(110) surface of silicon with every outermost atom terminated by a single hydrogen atom, etch step (*Si)(*SiH)2Si• + SF6(g) → (*Si)(*SiH)2SiF + SF5(g) (the dangling bond taking F from SF6), in-plane cell area of 1.25 nm²
functional: RPBE//r²SCAN+rVV10
remark: not checked against measurements
energy change on adsorption of the intact reactant (negative if bound): 0.02 eV
ΣE(isolated products) − ΣE(isolated reactants): -1.74 eV
E(adsorbed products) − E(separated reactants): -1.69 eV
E_des of the gaseous product: -0.04 eV